{"compound": "clean monoclinic HfO2(001) slab", "system": "surface Hf atom (bonded to 5 O, and to Cl of the adsorbate; 0.9 Å below the adsorbate-free surface's top heavy atom; one of 2 alike) beside reacted TiCl4 (split into Cl3Ti (on Hf and O) and Cl (on Hf)), 0.95 nm⁻² coverage", "method": "r2SCAN ΔSCF on r2SCAN+rVV10 geometries", "remark": "its lab check passed, but had no case like this; the surface is metastable, as it has a lower form; its calibration, in a metal, may not carry over; other products may be lower; less sure for a transition metal in a compound", "Hf 4f7/2 binding energy (referenced to the vacuum level of the adsorbate-free surface, calibrated to one measured line) [eV]": 21.96}
{"compound": "aqueous oxidation of the Si-Si bond of Si(GeH3)2(OH)-SiH3 (a cluster model of SiGe) by peracetic acid", "system": "explicit solvation by 3 extra waters, 1 molar etchant, oxidation in more than one elementary step", "method": "PBE0-D3(BJ)/SMD//B3LYP-D4", "remark": "this method missed its lab check", "Gibbs energy change ΔG for forming the prereaction complex from the separated reactants at 25 °C [kJ/mol]": 13.9, "Gibbs activation energy ΔG‡ of TS1 measured from the separate reactants (2 H transfers with formation of the Si-O bond, 25 °C) [kJ/mol]": 75.9, "Gibbs free energy of the intermediate (adduct) relative to the separated reactants at 25 °C [kJ/mol]": 73.4, "free energy of the second transition state (formation of the Si-O bond with cleavage of the Si-Si and O-O bonds) with respect to the isolated reactants at 25 °C [kJ/mol]": 79.3, "Gibbs free energy change from the separated reactants to the product complex at 25 °C [kJ/mol]": -482.6}
{"compound": "In-Ga-O in the amorphous phase (In:Ga at. ratio 1:1)", "system": "O atom (neighbours In at 2.06 Å (which has 5 O), In at 2.08 Å (6 O), In at 2.14 Å (6 O)), pristine, quenched model 4, 1 eV broadening, energies calibrated against the measured ZnO peak", "method": "r2SCAN with half a core hole", "remark": "not checked against measurements; a learned potential made the glass", "O K-edge XANES peak height (absolute cross section, peak 1 of 4) [Mb]": 1.15, "O K-edge absorption cross section at the 2nd of 4 peaks [Mb]": 0.92, "σ_abs at the 3rd of 4 O K-edge peaks [Mb]": 1.00, "oxygen K-edge X-ray absorption cross section at peak 4 of 4 [Mb]": 0.45}
{"compound": "5-layer stack of WSe2 in AbA CaC BcB AbA BaB stacking", "system": "bottom-up stacking notation, uppercase anions", "method": "HSE06 on r2SCAN+rVV10 geometries", "remark": "not checked against measurements", "mean electrostatic potential at the atomic positions in layer 2 referenced to that in layer 1 (bottom layer counted first) [mV]": 51.9, "mean electrostatic potential at the atomic positions in layer 3 referenced to that in layer 2 (bottom layer counted first) [mV]": 46.0, "mean electrostatic potential at the atomic positions in layer 4 referenced to that in layer 3 (bottom layer counted first) [mV]": 45.0, "mean electrostatic potential at the atomic positions in layer 5 referenced to that in layer 4 (bottom layer counted first) [mV]": -7.1}
{"compound": "the gas-phase dissociative ionization e⁻ + MoF5(NH2) → MoF5 + NH2⁺ + 2 e⁻", "method": "B2GP-PLYP-D3(BJ)//ωB97X-D3(BJ)", "remark": "not checked against measurements", "E_th (thermochemical, 0 K) [eV]": 13.41}
{"compound": "amorphous InGaZnO4 of low density (4.75 g/cm³)", "system": "O atom (bonded to 2 In and 1 Ga; 3.32 Å from the defect) at an O vacancy holding two H (charge +2; as one H on metal and a hydroxyl; the missing O was bonded to 2 In, 1 Ga and 1 Zn; nearest metals Ga at 1.9 Å, In at 2.2 Å, In at 2.6 Å, Zn at 2.6 Å and Zn at 3.5 Å)", "method": "r²SCAN", "remark": "such values missed their lab check; a learned potential made the glass", "¹⁷O quadrupolar coupling constant C_Q [MHz]": 4.65, "quadrupolar asymmetry parameter η_Q": 0.47}
{"compound": "SiCl3OC(CH3)(CHC(CH3)(O))* → SiCl2OC(CH3)(CHC(CH3)(O))* + Cl* on the Si-terminated IrSi(011) surface (b < a < c)", "method": "optB88-vdW//rev-vdW-DF2", "remark": "the same calculation in rev-vdW-DF2 missed its lab check; a lower, chelated state may have been missed", "activation energy from the adsorbed reactant [eV]": 0.80}
{"compound": "interstitial O in amorphous In-Ga oxide (In:Ga = 2:1)", "system": "at a site where it rests at charge 0 as a peroxide ion, with O bonded to Ga at 1.88 Å, In at 2.39 Å, and O bonded to Ga at 1.90 Å, In at 2.23 Å", "method": "HISS", "remark": "a learned potential made the glass; not checked against measurements, and a related check on crystals missed; a single hole may be bound too weakly; one site in one model; a lower form of another sort isn't counted", "effective U of the defect [eV]": -1.49}
{"compound": "isolated neutral Cu–Ta atom pair", "system": "lowest-energy state found, with respect to the isolated atoms", "method": "scalar-relativistic MP2", "remark": "not checked against measurements; lacks spin-orbit coupling, which matters here", "pair potential V(r) at r = 1.5 Å [eV]": 11.32, "pair potential V(r) at r = 1.6 Å [eV]": 6.609, "pair potential V(r) at r = 1.8 Å [eV]": 1.642, "pair potential V(r) at r = 2 Å [eV]": -0.548, "pair potential V(r) at r = 2.2 Å [eV]": -1.394}
{"compound": "4H-SiC(0001) that is otherwise covered with H", "system": "reaction SiH2Cl2(g) → SiH2Cl* + Cl* (dissociative adsorption) at two neighbouring top atoms (bare Si and bare Si), A = 0.98 nm² per surface cell", "method": "transition-state theory on RPBE//r2SCAN+rVV10", "remark": "r2SCAN+rVV10 missed its lab check on barriers; a spin crossing wasn't calculated; its electronic state is in doubt", "log10 of the gas-surface reaction rate in s⁻¹ per free site at a reactant gas pressure of 1 Torr and 1100 °C": 0.5, "log10 of the gas-surface reaction rate in s⁻¹ per free site at a reactant gas pressure of 1 Torr and 1350 °C": 0.9, "log10 of the gas-surface reaction rate in s⁻¹ per free site at a reactant gas pressure of 1 Torr and 1600 °C": 1.2}
{"compound": "CH3C adsorbed on Al/Sc-terminated Al3Sc(111)", "system": "in-plane cell area 1.16 nm²", "method": "RPBE//rev-vdW-DF2", "remark": "not checked against measurements", "mean formation energy per adsorbate at 0.9 per nm², against CH4(g) and H2(g) [eV]": 2.73, "mean formation energy per adsorbate at 2.6 per nm², against CH4(g) and H2(g) [eV]": 2.65, "mean formation energy per adsorbate at 3.4 per nm², against CH4(g) and H2(g) [eV]": 2.63, "mean formation energy per adsorbate at 6.9 per nm², against CH4(g) and H2(g) [eV]": 2.70}
{"compound": "elementary step HCOOH* + * → CHOH* + O* on Ru(0001)", "method": "harmonic transition-state theory on RPBE//rev-vdW-DF2", "log10 of the forward rate coefficient in s⁻¹ at 200 °C": 2.6, "log10 of the forward rate coefficient in s⁻¹ at 300 °C": 4.3, "log10 of the forward rate coefficient in s⁻¹ at 400 °C": 5.4, "log10 of the backward rate constant in site⁻¹ s⁻¹ at 300 °C and unit coverages": 3.8, "log10 of the reaction probability per gas-surface collision at 300 °C": -10.9}
{"compound": "rearranged form of bare β-Si3N4(0001), after replacing 2 N by 3 O at 1.3 places per nm²", "system": "reaction 2 N(surface) + 3/2 O2(g) → 3 O(surface) + N2(g), surface area of 1.50 nm² per cell", "method": "RPBE//r2SCAN+rVV10", "remark": "not checked against measurements; a rebuilt layer, which a real surface needn't reach; its edge-sharing tetrahedra may be unusually reactive", "average reaction energy from zero to this coverage [eV]": -9.88}
{"compound": "Ge", "space_group": "Fd-3m, no. 227", "system": "Cu interstitial at the (111) coherent twin boundary, charge state +1, relative to its most stable bulk site", "method": "PBEsol on rescaled r2SCAN geometries (VASP)", "remark": "not checked against measurements", "E_site at d = 1.6 Å from the fault center (next to 6 Ge) [eV]": -0.069}
{"compound": "formation of Mo(NH)Cl3* and H* from Mo(NH2)Cl3* on the Mo/N-terminated β-Mo2N(001) slab", "method": "rev-vdW-DF2", "remark": "this method puts whole depositions too far uphill; the program warned about an electronic state", "reaction energy relative to isolated adsorbed species, without coadsorbate interactions [eV]": 0.00}
{"compound": "gaseous Al(acac)Cl2", "system": "10 Pa in 100 Pa of N2, acac: acetylacetonate", "method": "unimolecular rate theory on r2SCAN-D4//PBE0-D3(BJ)", "remark": "the same calculation in ωB97M-V missed its lab check on main-group rates; faster routes may be missing", "log10(k_max / s⁻¹) for total one-step unimolecular decomposition at 100 °C, with k_max an upper bound": -29.4, "log10(k_max / s⁻¹) for total one-step unimolecular decomposition at 200 °C, with k_max an upper bound": -18.7, "log10(k_max / s⁻¹) for total one-step unimolecular decomposition at 300 °C, with k_max an upper bound": -11.7, "log10(k_max / s⁻¹) for total one-step unimolecular decomposition at 400 °C, with k_max an upper bound": -6.9, "lower bound on the temperature at which the total one-step unimolecular decomposition rate reaches 0.01 s⁻¹ [°C]": 600}